First-principles data

compound	symmetry	case	functional	remark	result
monoclinic HfO2	P2_1/c	Hf_i, charge +1, spin 1/2, about C1 symmetry, nucleus: O with 4 Hf at 2.11 to 2.25 Å, 3.35 Å from the atom with the most spin	DD-PBE0 on HSE06 geometries	-	¹⁷O isotropic hyperfine coupling constant -14.8 MHz; ¹⁷O axial hyperfine parameter b with A∥ = a + 2b -3.31 MHz; e²qQ/h for ¹⁷O -0.95 MHz; local spin population from Voronoi analysis 0.050 electrons
amorphous Si3N4 with 4.3 NH2 and 4.3 NH per nm²	-	reaction BuCCH → C6H9* + H* (by C-H scission, opening one of the surface's Si-N bonds; BuCCH = 1-hexyne), 1.16 nm² cell	ωB97M-V//r2SCAN+rVV10	not checked against measurements; its edge-sharing tetrahedra may be unusually reactive; one patch of a glass that a learned potential made; the slab has a lower form	ΔE, separated reactants → adsorbed products -0.50 eV
BuSH adsorbed on Si(100)-(2×1), with one H on each dimer atom	-	coverage 0.85 per nm², intact	r2SCAN+rVV10	not checked against measurements	adsorption energy, defined as E(adsorbate/surface) − E(surface) − E(free adsorbate) -0.36 eV
tetragonal TiAl3	I4/mmm	Na_Al, the lowest of the inequivalent sites, rich limits set by the pure elements or spontaneous vacancies, ignoring other compounds	DFT-r2SCAN	not checked against measurements	heat of solution of bulk sodium at the Ti-rich limit 2.09 eV; heat of solution of bulk sodium at the Al-rich limit 2.67 eV